* trigonal Ag1 Ge1 I1 O6 (space group P312): DFT-r2SCAN volume 12.9 Å³/atom